DFT results

Q: What does DFT (LDA) give for Pb on the Au site (next to 9 Au and 3 Sn) in zeta′-Au5Sn (on 1 of 20 sublattice sites) (remark: doubtful: it includes the strain energy of another functional's geometry)?
A: The substitution energy E_sub is 0.59 eV.

Task: estimate the DFT-r2SCAN result for the neutral Cd vacancy in monoclinic CdI3 (C2) (32 atoms/cell).
Answer: average displacement of first-nearest-neighbor atoms away from the defect site -0.288 Å and maximum atomic displacement in the host lattice 1.718 Å

Q: What does DFT-r2SCAN give for the orthorhombic NpSb2 (110) surface (Cmce) (film thickness 4.3 Å)?
A: The density of states N(E) averaged over approximately EF ± 0.4 eV is 0.356 states/eV per atom, the spin polarization near the Fermi level is 77.05 % and the largest atomic spin magnetic moment is 3.907 Bohr magnetons.

Task: estimate the DFT-r2SCAN result for the neutral Ba vacancy (10-fold site) in orthorhombic Ba2ZnS3 (Pnma) (48 atoms/cell) (remark: doubtful: the moment doesn't fit the electron count, so bands are partly filled on this k-mesh).
Answer: net μ_spin per cell 1.81 Bohr magnetons and largest atomic spin magnetic moment 0.142 Bohr magnetons